| Crystal | System | Method | Remark | Fermi-referenced Cu 2p3/2 XPS binding energy calibrated to a single measured peak [eV] | Cu 2p3/2 core-level shift with respect to the substrate line [eV] |
|---|---|---|---|---|---|
| adsorbate-free Cu(111) | surface Cu atom (bonded to 9 Cu, and to Ru of the adsorbate; 0.1 Å above the adsorbate-free surface's top heavy atom; one of 3 alike) beside the adsorbed product of the step RuCp2 → Ru(C5H5)* + C5H5*, at a coverage of 1.14/nm² | PBEsol ΔSCF on r2SCAN+rVV10 geometries | its lab check passed, but had no case like this; the product may have lower forms | 932.53 | -0.28 |